When lanthanum stannate pyrochlore (temperature: 300, grain: 20) is calculated with Boltzmann equation in r2SCAN, the Tr(κ_L)/3 at room temperature from DFT (r2SCAN) and the Boltzmann transport equation is 6.98 W m⁻¹ K⁻¹, the minimum over directions of the lattice thermal conductivity κ_l at room temperature from r2SCAN Boltzmann transport is 6.98 W m⁻¹ K⁻¹, the r2SCAN Boltzmann-transport lattice thermal conductivity anisotropy (highest/lowest direction) at room temperature is 1.00, the r2SCAN Boltzmann-equation mean phonon linewidth relative to frequency at room temperature is 2.2 %, the coherence fraction κ_C/(κ_P + κ_C) at room temperature from r2SCAN BTE calculations is 6 % and the κ_L (r2SCAN, T = 300 K, grain size 20 nm) is 2.3 W m⁻¹ K⁻¹.

When rhombohedral lanthanum gallate (temperature: 300, grain: 20) is calculated with Boltzmann equation in r2SCAN, the Tr(κ_L)/3 at room temperature from DFT (r2SCAN) and the Boltzmann transport equation is 3.50 W m⁻¹ K⁻¹, the minimum over directions of the lattice thermal conductivity κ_l at room temperature from r2SCAN Boltzmann transport is 3.21 W m⁻¹ K⁻¹, the r2SCAN Boltzmann-transport lattice thermal conductivity anisotropy (highest/lowest direction) at room temperature is 1.28, the r2SCAN Boltzmann-equation mean phonon linewidth relative to frequency at room temperature is 3.8 %, the coherence fraction κ_C/(κ_P + κ_C) at room temperature from r2SCAN BTE calculations is 15 % and the κ_L (r2SCAN, T = 300 K, grain size 20 nm) is 2.6 W m⁻¹ K⁻¹.